According to LDA, wurtzite Al0.75Sc0.25N with Be on 8.33% of the cation sites and O on 8.33% of the anion sites (stress-free, one quasi-random Al32Sc12Be4N44O4 cell, uniform polarization reversal through the layered hexagonal structure) (remark: not checked against measurements) has a polarisation switching barrier of 75.3 meV per formula unit, an E_reversed − E_initial (dopants fixed in place) of 0.0 meV per formula unit and a c-axis spontaneous polarization, half the polarization change on switching of 113.4 μC cm⁻². According to LDA, O-deficient orthorhombic Pca2_1 ZrO2 with uncompensated vacancies on 3.12% of the O sites ((111) film, biaxial strain of +2%, Zr32O62 cell, uniform switching in which the structure passes through the tetragonal phase) (remark: not checked against measurements) has a polarisation switching barrier of 33.0 meV per formula unit, an E_reversed − E_initial (dopants fixed in place) of 2.6 meV per formula unit and a c-axis spontaneous polarization, half the polarization change on switching of 53.6 μC cm⁻².